{"compound": "W native oxide, modeled as a-WO3 with 4.1 OH/nm²", "system": "tetrakis(tert-butoxo)hafnium adsorbed, in-plane cell area 1.46 nm²", "method": "transition-state theory on rev-vdW-DF2//r2SCAN+rVV10", "remark": "not checked against measurements; one patch of a glass that a learned potential made", "Arrhenius activation energy of molecular desorption (250 °C) [eV]": 1.12, "log10 of the rate constant of molecular desorption in s⁻¹ (150 °C)": 7.5, "log10 of the rate constant of molecular desorption in s⁻¹ (250 °C)": 10.1, "log10 of the rate constant of molecular desorption in s⁻¹ (350 °C)": 11.8, "log10 of the rate constant of molecular desorption in s⁻¹ (450 °C)": 13.0}